First-principles data

orthorhombic TaSn<sub>2</sub> [Fddd, No. 70], (0 1 0) face, 7.3 Å film; r²SCAN; surface energy: 1.3 J/m2
Sc3GaO [P63/mmc], (10-10) surface, 21.0 Å film; HSE (remark: doubtful: it includes the strain energy of another functional's geometry); surface energy: 1.3 J/m2
tetragonal MgZr [P4/nmm, No. 129], (0 0 1) face, 9.5 Å film; vdW-DF3-opt1 (remark: doubtful: it includes the strain energy of another functional's geometry); surface energy: 0.9 J/m2
tetragonal Nb<sub>8</sub>Mo [I4/mmm, No. 139], (1 0 0) face, 9.8 Å film; GGA-PBEsol; surface energy: 2.7 J/m2
V2In [I4/mmm], (100) surface, 7.9 Å film; HSE12s (remark: doubtful: it includes the strain energy of another functional's geometry); surface energy: 2.1 J/m2
rhombohedral Mg<sub>2</sub>Cd<sub>3</sub>STe<sub>4</sub> [R3m, No. 160], (11-20) face, 8.9 Å film; vdW-DF-cx (remark: doubtful: it includes the strain energy of another functional's geometry); surface energy: 0.4 J/m2
hexagonal TaRu<sub>5</sub> [P-62m, No. 189], (10-10) face, 12.3 Å film; MACE-MPA-0 (machine-learned potential); surface energy: 2.8 J/m2
orthorhombic Pd<sub>5</sub>NiGeSi<sub>2</sub> [Amm2, No. 38], (0 1 0) face, 11.3 Å film; r2SCAN+rVV10; surface energy: 1.8 J/m2
monoclinic La<sub>3</sub>IrPt<sub>2</sub> [C2/m, No. 12], (1 0 0) face, 13.7 Å film; HSE (remark: doubtful: it includes the strain energy of another functional's geometry); surface energy: 1.0 J/m2
CoCuAl5 [R3m], (11-20) surface, 4.2 Å film; EAM (force field); surface energy: 1.4 J/m2
monoclinic Fe<sub>4</sub>ZnGa [C2/m, No. 12], (1 1 0) face, 7.0 Å film; r2SCAN+SOC; surface energy: 1.4 J/m2
monoclinic Ti<sub>3</sub>Ta<sub>2</sub>C<sub>4</sub> [C2/m, No. 12], (0 0 1) face, 13.0 Å film; r²SCAN; surface energy: 2.7 J/m2
NaCrSe2 [R3m], (11-20) surface, 9.3 Å film; SevenNet-0 (machine-learned potential); surface energy: 0.5 J/m2
Cu8In [I4/mmm], (100) surface, 3.9 Å film; LDA (remark: doubtful: it includes the strain energy of another functional's geometry); surface energy: 2.3 J/m2
NiTaO4 [I41md], (110) surface, 7.0 Å film; HSE; surface energy: 0.9 J/m2
monoclinic RbHgF<sub>2</sub>Br [P2<sub>1</sub>/m, No. 11], (1 1 0) face, 15.6 Å film; LDA (remark: doubtful: it includes the strain energy of another functional's geometry); surface energy: 0.2 J/m2